| Compound | Symmetry | System | Method | Remark | 300 K lattice thermal conductivity k_⊥c [W/m·K] | c-axis lattice thermal conductivity κ_L at 300 K [W/m·K] |
|---|---|---|---|---|---|---|
| 4H-SiC | #186 | Zn on the C site, polytype 4H, h site of the C sublattice, defect charge -1, spin moment 1 μ_B, 1×10²⁰ defects per cm³, excluding scattering by free carriers | HSE06 (partly with r2SCAN force constants) + T-matrix and Boltzmann transport | the same calculation in r2SCAN missed its lab check on dopants that give free carriers; the defect's scattering is probably a little low; leaves out scattering by the defect's spin or reorientation; rough, as its electronic state depends on the k-points | 98.2 | 104 |